## TiSi2 in #70, Al solute, element-rich limits at μ_i = μ_i(pure element) or where a vacancy formation energy reaches zero, other compounds neglected
RPBE on r2SCAN geometries results
remark: the same calculation in r2SCAN missed its lab check
equilibrium E_a for Si-vacancy-assisted diffusion from the ground-state site, Ti-rich: 2.22 eV
equilibrium activation energy for diffusion by the Si vacancy mechanism, relative to its most stable site (Si-rich limit): 2.99 eV

## TaSi2 in #180, Cu solute, element-rich limits at μ_i = μ_i(pure element) or where a vacancy formation energy reaches zero, other compounds neglected
RPBE on r2SCAN geometries results
remark: the same calculation in r2SCAN missed its lab check
equilibrium E_a for Si-vacancy-assisted diffusion from the ground-state site, Ta-rich: 2.22 eV
equilibrium activation energy for diffusion by the Si vacancy mechanism, relative to its most stable site (Si-rich limit): 2.89 eV